formula	symmetry	system	functional	remark	result
Sb4SeSTe4	Pm	-	SevenNet-l3i5+D3(BJ) (machine-learned potential)	-	mean atomic volume 30 Å^3/atom
B31 NiSi(001)	-	14.0 Å film	PBE	-	surface energy 1.8 J/m^2
Bi2STe2	-	atomically thin sheet	PBE	-	electron affinity (EA) 3.7 eV
Ga3AlSr4Ge4	P-6m2	-	PBEsol+D3(BJ)	doubtful: it includes the strain energy of another functional's geometry	formation energy from the elements -0.6 eV/atom
Ge5C	I-4m2	gallium at the carbon position (Ga_C), 1 in 5	PBEsol	-	electronic DOS in a window of about ±0.4 eV centered on the Fermi energy 0.149 states/eV per atom
L11 CuNi	-	gold at the copper position (Au_Cu), 12.5% Au	PBEsol	-	electronic DOS in a window of about ±0.4 eV centered on the Fermi energy 1.205 states/eV per atom
HfSSe	P21/m	atomically thin sheet, 2 layers	HSE06@PBE	-	electron affinity (EA) 4.7 eV
TiZrSe2Te2	Pm	atomically thin sheet, 2 layers	LDA	doubtful	electronic DOS in a window of about ±0.2 eV centered on the Fermi energy 0.281 states/eV per atom
Al4GeO8	C2/m	neutral O vacancy (next to 2 Al and 1 Ge), 26-atom cell	r2SCAN	-	average outward breathing displacement of the defect's nearest neighbours -0.036 Å; largest host-atom relaxation distance 0.266 Å
WSeTe	R3m	atomically thin sheet, 3 layers	B3LYP	doubtful	electron affinity (EA) 2.7 eV
PbSiGe2	Pmn21	Bi substituting for Pb, 25% Bi	PBEsol	-	electronic DOS in a window of about ±0.4 eV centered on the Fermi energy 0.220 states/eV per atom
CaBe2Ge2	P4/nmm	(100) surface, 8.1 Å film	r2SCAN+D3(BJ)	doubtful: it includes the strain energy of another functional's geometry	surface energy 1.2 J/m^2